Simulation summary

Nb3CN2 in Cm, monoclinic was studied in PET-OMAD-S (machine-learned potential), where its bulk modulus equals 287 GPa.
MgLu3O in Pmmm was studied in PBEsol, where its bulk modulus equals 69 GPa.
Within PBEsol, Ti4MgC2P in P-6m2, hexagonal is found to have a bulk modulus of 126 GPa.
Within PET-OMat-S (machine-learned potential), Zn2Ga2Sn2Bi5Sb in C2, monoclinic is found to have a bulk modulus of 34 GPa.
Within PBEsol, Ga2Al2S2TeSe3 in P1, triclinic is found to have a bulk modulus of 31 GPa.
Within r2SCAN, La3AlO in Pm-3m, cubic is found to have a bulk modulus of 71 GPa.
Hf3TaN in Pm-3m, cubic was studied in SevenNet-0 (machine-learned potential), where its bulk modulus equals 149 GPa.
TiAu4Ag in C2/m, monoclinic was studied in SevenNet-0 (machine-learned potential), where its bulk modulus equals 128 GPa.
Cu2TlAlSe4 in I-4, tetragonal was studied in SevenNet-l3i5 (machine-learned potential), where its bulk modulus equals 57 GPa.
Y2AgHgGa4Al2 in C222 was studied in HSE06, where its bulk modulus equals 83 GPa.
Within PBEsol, Ga5Al2P3Sb4 in R3m, rhombohedral is found to have a bulk modulus of 62 GPa.
Within PET-OMat-S+D3(BJ) (machine-learned potential), KSnSb in R3m, rhombohedral is found to have a bulk modulus of 23 GPa.
SrSnN in P4/nmm, tetragonal was studied in PBEsol, where its bulk modulus equals 68 GPa.
Within PBEsol, Eu2Cu2In in Immm is found to have a bulk modulus of 56 GPa.
Within PET-OMat-S (machine-learned potential), YNi2GeP in I4mm, tetragonal is found to have a bulk modulus of 127 GPa.
CaYSbS in R3m, rhombohedral was studied in PET-OMAD-S (machine-learned potential), where its bulk modulus equals 56 GPa.
Within PBEsol, Mg2CdZnO4 in P-4m2, tetragonal is found to have a bulk modulus of 123 GPa.
Ga4TeSe2S in Cm, monoclinic was studied in HSE06+D3(BJ), where its bulk modulus equals 36 GPa.
MgPb4S4Se in C2/m, monoclinic was studied in PET-OMAD-S (machine-learned potential), where its bulk modulus equals 49 GPa.
Within rev-vdW-DF2, InAl3AsBi3 in Amm2 is found to have a bulk modulus of 41 GPa.
Within PET-OMAD-S (machine-learned potential), TiV2TaC4 in Pmm2, orthorhombic is found to have a bulk modulus of 281 GPa.
PdAg4Sn in C2/m, monoclinic was studied in MACE-MPA-0 (machine-learned potential), where its bulk modulus equals 81 GPa.
Co2In2Ge in P-3m1, trigonal was studied in HSE06, where its bulk modulus equals 132 GPa.
ScPdGa in Cmcm, orthorhombic was studied in PBEsol, where its bulk modulus equals 118 GPa.